{"compound": "As1 La8 P3 S4", "space_group": "R-3m, #166", "method": "r2SCAN+rVV10", "V/N [Å³/atom]": 27}
{"compound": "Mn2 O5 P1", "space_group": "Pnma, #62", "method": "r2SCAN+U", "V/N [Å³/atom]": 12}